Task: estimate the r²SCAN+rVV10 result for NaMgBi intermetallic (P4/nmm).
Answer: density 4.99 g/cm³, energy above competing phases -96 meV/atom and cohesive energy 2.35 eV/atom

Task: estimate the r2SCAN meta-GGA result for CdZnF₄ (cadmium zinc fluoride) (I4₁/amd).
Answer: density 6.01 g/cm³, energy above competing phases 89 meV/atom and cohesive energy 3.44 eV/atom

Task: estimate the r²SCAN+rVV10 result for Cs₂SBr₆ (Fm3̄m).
Answer: density 4.36 g/cm³, energy above competing phases -9 meV/atom and cohesive energy 2.49 eV/atom

Task: estimate the r²SCAN+U result for FeAlN₂F₆ (Ima2).
Answer: density 2.94 g/cm³ and energy above competing phases 21 meV/atom

Q: What does r2SCAN meta-GGA give for Hf₃P (hafnium phosphide) (I4̄)?
A: The density is 12.40 g/cm³, the energy above competing phases is 13 meV/atom, the cohesive energy is 6.47 eV/atom and the states at Fermi level is 0.47 per eV per atom.

Q: What does r2SCAN meta-GGA give for Ca2Ni3Si6 (Cmmm)?
A: The density is 4.12 g/cm³, the energy above competing phases is -21 meV/atom, the cohesive energy is 4.76 eV/atom and the states at Fermi level is 0.29 per eV per atom.

Task: estimate the r2SCAN meta-GGA result for ThNi5H6 (P3m1).
Answer: density 8.83 g/cm³, energy above competing phases 55 meV/atom, cohesive energy 3.85 eV/atom and states at Fermi level 0.26 per eV per atom

Q: What does r2SCAN meta-GGA give for RbBe2F5 (P321)?
A: The density is 2.86 g/cm³, the energy above competing phases is -7 meV/atom and the cohesive energy is 5.00 eV/atom.

Q: What does r2SCAN meta-GGA give for SiTe₄ (P4̄)?
A: The density is 4.86 g/cm³, the energy above competing phases is 94 meV/atom and the cohesive energy is 2.72 eV/atom.

Task: estimate the r2SCAN meta-GGA result for Er₄Y₃Ir₂Po₂ (Imm2).
Answer: density 9.65 g/cm³, energy above competing phases -1 meV/atom and states at Fermi level 0.65 per eV per atom

Task: estimate the r2SCAN meta-GGA result for AgCrS2 (R3m).
Answer: density 5.08 g/cm³, energy above competing phases 13 meV/atom and cohesive energy 3.80 eV/atom

Q: What does r²SCAN+rVV10 give for LiScBr₄ (lithium scandium bromide) (P2)?
A: The density is 3.90 g/cm³, the energy above competing phases is 19 meV/atom and the cohesive energy is 3.82 eV/atom.

Q: What does r²SCAN+U give for CdFeVO₅ (cadmium iron vanadium oxide) (C2/c)?
A: The density is 4.79 g/cm³ and the energy above competing phases is 60 meV/atom.

Task: estimate the r²SCAN+rVV10 result for RbTlSn2F6 (P1).
Answer: density 5.53 g/cm³, energy above competing phases 23 meV/atom and cohesive energy 4.02 eV/atom

Task: estimate the r²SCAN+rVV10 result for MgAl2O4 spinel (Fd-3m).
Answer: density 3.60 g/cm³, energy above competing phases -33 meV/atom and cohesive energy 6.26 eV/atom
In experiments on MgAl2O4 (Fd-3m), the density is 3.57 g/cm³ (spinel, polycrystal, Raytran spinel) and the cohesive energy is 6.101 eV per atom.

Task: estimate the r²SCAN+rVV10 result for LaNd₂Ta₃O₁₂ (lanthanum neodymium tantalum oxide) (P2₁).
Answer: density 8.04 g/cm³ and energy above competing phases 18 meV/atom

Q: What does r2SCAN meta-GGA give for 1T-PdSe₂?
A: The density is 7.13 g/cm³, the cohesive energy is 3.36 eV/atom and the states at Fermi level is 0.387 per eV per atom.
In the lab, PdSe2 (distorted pyrite-type orthorhombic, Pbca) shows a density of 6.77 g/cm³.

Task: estimate the r2SCAN meta-GGA result for Na₃SbS₄ (Pban).
Answer: density 2.54 g/cm³ and cohesive energy 2.99 eV/atom

Q: What does rev-vdW-DF2 give for AuTeBr₇ (P1)?
A: The density is 4.96 g/cm³ and the energy above competing phases is 10 meV/atom.

Q: What does r²SCAN+U give for Cs₄Tl₃Ni₂F₁₁ (cesium thallium nickel fluoride) (I4/mmm)?
A: The density is 6.17 g/cm³ and the energy above competing phases is 44 meV/atom.

Task: estimate the GGA-PBE result for KRh₄O₈ (potassium rhodium oxide) (I4/m).
Answer: density 6.07 g/cm³, energy above competing phases -66 meV/atom, cohesive energy 4.69 eV/atom and states at Fermi level 0.56 per eV per atom

Task: estimate the r²SCAN+U result for Ag₂NiF₆ (silver nickel fluoride) (C2/m).
Answer: density 5.43 g/cm³, energy above competing phases 72 meV/atom and states at Fermi level 0.02 per eV per atom

Q: What does r2SCAN meta-GGA give for ThUPdPt₅ intermetallic (P4/mmm)?
A: The density is 17.57 g/cm³, the energy above competing phases is 16 meV/atom, the cohesive energy is 6.46 eV/atom and the states at Fermi level is 0.50 per eV per atom.

Task: estimate the r2SCAN meta-GGA result for Cu2SiSe3 (Cc).
Answer: density 5.26 g/cm³, energy above competing phases 17 meV/atom and cohesive energy 3.70 eV/atom
As measured, it has a density of 5.237 g/cm³ (β, monoclinic, X-ray density).

Q: What does r2SCAN meta-GGA give for CeHfO4 (P-4m2)?
A: The density is 8.71 g/cm³, the energy above competing phases is 92 meV/atom and the cohesive energy is 7.28 eV/atom.

Q: What does r2SCAN meta-GGA give for LuFe₃B₂ (lutetium iron boride) (P6/mmm) (spin-unpolarized)?
A: The density is 9.57 g/cm³, the cohesive energy is 5.24 eV/atom and the states at Fermi level is 1.09 per eV per atom.

Task: estimate the r2SCAN meta-GGA result for SrTiSi₂O₇ (Cmcm).
Answer: density 3.68 g/cm³, energy above competing phases 13 meV/atom and cohesive energy 6.46 eV/atom

Q: What does r²SCAN+U+rVV10 give for Co₂FeO₃F (Ima2)?
A: The density is 5.19 g/cm³ and the energy above competing phases is 36 meV/atom.

Q: What does r²SCAN+U give for NiMn2Cl6 (P2/m)?
A: The density is 3.25 g/cm³ and the energy above competing phases is 38 meV/atom.

Q: What does r2SCAN meta-GGA give for Bi2CoCrO6 (R3)?
A: The density is 9.02 g/cm³, the energy above competing phases is 69 meV/atom and the cohesive energy is 4.51 eV/atom.

Task: estimate the r2SCAN meta-GGA result for GdCu₄In intermetallic (F4̄3m).
Answer: density 9.34 g/cm³, cohesive energy 3.94 eV/atom and states at Fermi level 0.03 per eV per atom

Task: estimate the r²SCAN+rVV10 result for LaAcAg₂As₄ (lanthanum actinium silver arsenide) (Cmm2).
Answer: density 7.79 g/cm³, energy above competing phases -1 meV/atom, cohesive energy 4.29 eV/atom and states at Fermi level 0.15 per eV per atom